{"compound": "tetragonal AuNi₄₇Ge₁₆", "space_group": "I4/mmm", "method": "r²SCAN", "atomic volume [Å³/atom]": 11.2}
{"compound": "monoclinic NaMgSO₄F", "space_group": "C2/c", "method": "r²SCAN", "atomic volume [Å³/atom]": 11.4}